Computed values

MoSi2 (I4/mmm), phosphorus trapped by the silicon vacancy, P with 5 Mo and 9 Si neighbors by DFT-r2SCAN (remark: not checked against measurements) => interstitial P–vacancy binding energy without zero-point correction (positive = attractive) 7.79 eV, binding energy Eb between the vacancy and the P interstitial (zero-point vibrations included, positive if binding is favourable) 7.81 eV